Within WC, CdMgO4Zn2 (No. 121) is found to have a longitudinal wave speed c_L in a polycrystal of 5.689 km s⁻¹, a v_t (polycrystal) of 2.401 km s⁻¹ and a θ_D from elastic constants of 344.5 K.
Within PET-OMat-S (machine-learned potential), B2Ga2P3Sb (No. 42) is found to have a longitudinal wave speed c_L in a polycrystal of 6.213 km s⁻¹, a v_t (polycrystal) of 3.594 km s⁻¹ and a θ_D from elastic constants of 457.2 K.
Within LDA, ordered CaTe0.75Se0.25 (No. 221) is found to have a longitudinal wave speed c_L in a polycrystal of 4.443 km s⁻¹, a v_t (polycrystal) of 2.631 km s⁻¹ and a θ_D from elastic constants of 282.7 K.
CGe2Si7 (No. 8) was studied in PET-OMAD-S (machine-learned potential), where its longitudinal wave speed c_L in a polycrystal equals 7.273 km s⁻¹, its v_t (polycrystal) equals 4.206 km s⁻¹ and its θ_D from elastic constants equals 530.0 K.